DFT results

Within TASK on r²SCAN+rVV10 geometries, 2H-MoSe2 (P63/mmc) with a substitutional Ru_Mo density of 6.7×10²⁰ cm⁻³ (4.17% of the Mo sublattice) (bulk layered crystal, periodic array of neutral dopants, at the undoped r2SCAN+rVV10 lattice, site symmetry mm2, no spin-orbit coupling) (remark: not checked against measurements; another form is close in energy, and other methods may prefer it) is found to have a shift of the fourth-lowest sublevel of the split conduction band minimum upon doping of 0.062 eV, a relative spectral weight of the fourth-lowest level of the split CB edge of 9 %, a shift on doping of the fifth-lowest level into which the conduction band edge splits of 0.202 eV and a spectral weight of the fifth-lowest level into which the conduction band edge splits of 9 %.